DFT results

DD-PBE0 on HSE06 geometries predicts that a Si–Cl defect pair (Si_Zr–Cl_O) in monoclinic zirconium(IV) oxide (defect charge 0, S = 1/2, O position (3 × Zr, d_avg = 2.09 Å), ~C1 point symmetry) (remark: this charge is never the stable one) has a total spin population on the Cl atoms of 0.01 electrons, a total spin population on the O atoms of 0.29 electrons, a total spin population on the Si atoms of 0.00 electrons and a total spin population on the Zr atoms of 0.70 electrons.